First-principles data

perovskite ScVO3(001) surface (7.5 Å thin film) was studied in r2SCAN, where its mean NN distance equals 1.968 Å, its height difference between the highest and lowest nuclei in the film equals 6.649 Å and its minimum nearest-neighbour distance equals 1.868 Å. Cr(Ge) in orthorhombic Ga2GeO5 (Pnnm) (on 1 of 4 sublattice sites) was studied in PBEsol, where its total spin moment per cell equals 2 Bohr magnetons and its maximum spin magnetic moment on a single atom equals 1.564 Bohr magnetons. Within r2SCAN, a neutral Ca interstitial in Ca5SbP2 (I4/mcm) (32-atom cell) is found to have a density of electronic states g(E) within roughly 0.4 eV on either side of the Fermi level of 0.224 states/eV per atom. The (10-10) surface of Pb5CdS6 (P-3m1) (3.6 Å film) was studied in HISS+SOC, where its ionization potential (IP) equals 5.22 eV. phi-Mn3Al10 was studied in PBEsol+DMFT, where its largest persistent d-electron local moment in the paramagnet equals 0.828 Bohr magnetons and its largest instantaneous d-shell moment m_inst equals 2.059 Bohr magnetons. Within HSE06, Ta substituting for Ti in CrTi2Ge2 (P4/mbm) (1 in 12) is found to have a ΔE_sub of 0.57 eV. Within PBEsol, neutral Hg(S) (next to 3 Cd and 1 Hg) in trigonal ordered Cd0.875Hg0.125S0.25Se0.75 (P3m1) (supercell of 32 atoms) is found to have a calculated widest gap in the density of states around EF of 0.744 eV and a calculated electronic gap between occupied and empty levels of 0.000 eV. Pt(W) in tetragonal WGe2 (I4/mmm) (on 1 of 9 sublattice sites) was studied in r2SCAN, where its density of electronic states g(E) within roughly 0.4 eV on either side of the Fermi level equals 0.245 states/eV per atom. Within HSE06, orthorhombic La3Al2Sn2(100) surface (Immm) (11.0 Å thin film) is found to have a density of electronic states g(E) within roughly 0.2 eV on either side of the Fermi level of 0.748 states/eV per atom. Within rVV10, rhombohedral Cu2MoCl6 (R3) is found to have a minimum optical phonon frequency ω_min at the Γ point (imaginary modes negative) of 62.72 cm^-1. Within HISS, Sn(Bi) in orthorhombic Cu3BiS4 (Pmn21) (on 1 of 4 sublattice sites) is found to have a density of electronic states g(E) within roughly 0.4 eV on either side of the Fermi level of 0.353 states/eV per atom. monoclinic Sc3Hf2N4 (C2/m) was studied in PET-OMAD-S (machine-learned potential) (remark: without LO-TO splitting), where its maximum zone-center phonon frequency (no LO-TO splitting) equals 577 cm^-1. Within PBEsol, Pd(Co) (site 1 of 5) in hexagonal IrCo9 (P-6m2) (x_Pd = 11.1%) is found to have a cell parameter a of 2.550 Å, a cell parameter along the c axis of 20.23 Å, a mean distance between the dopant and its 12 nearest neighbours of 2.639 Å and a per-atom volume change ΔV/V0 of 4.290 %. Within r2SCAN, Hf4NiSn (P4/mcc) is found to have a cell parameter a of 6.644 Å, a cell parameter along the c axis of 5.474 Å, a theoretical density of 12.25 g/cm^3, a mean NN distance of 2.711 Å and a minimum nearest-neighbour distance of 2.706 Å. Within r2SCAN, NbVIr2 (P4/mmm) is found to have a V/N of 14.8 A^3/atom. Neutral V(W) (site 1 of 3) in rhombohedral Ta2W3S9Se (R3m) (supercell of 45 atoms) was studied in r²SCAN+rVV10, where its density of electronic states g(E) within roughly 0.4 eV on either side of the Fermi level equals 0.363 states/eV per atom. Neutral V(Mn) in monoclinic Mn6N (C2/m) (Mn-rich limit, 28-atom supercell) was studied in SevenNet-l3i5 (machine-learned potential), where its formation energy equals 1.24 eV. Se substituting for As (site 4 of 5) in In7GaAs5Sb3 (Pm) (1 in 10) was studied in HSE06 (remark: doubtful), where its ΔE_sub equals 0.14 eV. Within HSE06, rhombohedral Pb4SnSe4Te(11-20) surface (R-3m) (4.3 Å thin film) is found to have an ionization potential (IP) of 5.05 eV. Within r2SCAN, Au(Ni) in gamma′-Ni3Al (on 1 of 24 sublattice sites) is found to have a density of electronic states g(E) within roughly 0.4 eV on either side of the Fermi level of 0.604 states/eV per atom, a spin polarization near EF of -51.64 %, a total spin moment per cell of 6.627 Bohr magnetons and a maximum spin magnetic moment on a single atom of 0.407 Bohr magnetons. rhombohedral AgGaTe2(11-20) surface (R3m) (8.9 Å thin film) was studied in HISS+SOC, where its ionization potential (IP) equals 5.67 eV. Neutral V(Ti) in tetragonal MgTi2Rh3 (P4/mmm) (pure-element reservoirs, 24-atom supercell) was studied in PET-OMAD-S (machine-learned potential), where its formation energy equals 2.33 eV. Within HSE06+D3, orthorhombic LaBiO2IBr (Imm2) is found to have a theoretical density of 6.631 g/cm^3, a mean NN distance of 2.668 Å, a cell parameter a of 5.669 Å, a b lattice parameter of 5.677 Å, a cell parameter along the c axis of 18.26 Å and an I–neighbour distance averaged over the 17 closest atoms of 3.855 Å. rhombohedral PtAl4Si(10-10) surface (R-3m) (6.1 Å thin film) was studied in optB88-vdW (remark: doubtful: it includes the strain energy of another functional's geometry), where its surface energy equals 1.22 J/m^2.